DFT results

1. Li3BiMg2O6 (space group C2/m), (131) surface: r²SCAN+rVV10 γ_surf 1.09 J/m²
2. Ca3ThN3 (space group Pm-3m, #221): r²SCAN+rVV10 (remark: the magnetic order is undecided) site magnetic moment (max.) 0.05 μB, saturation magnetic polarisation Js 0.09 T, abs(P(EF)) 46 %
3. Pt7Cu2 (space group P-31m, #162): r2SCAN meta-GGA crystal density 18.90 g/cc, energy above the convex hull of competing phases 25 meV/atom, cohesive energy per atom 5.39 eV/atom, density of states at the Fermi energy 0.91 per eV per atom
4. NaAlGe (space group P4/nmm, #129): r²SCAN+rVV10 shear modulus μ 27 GPa, E 68 GPa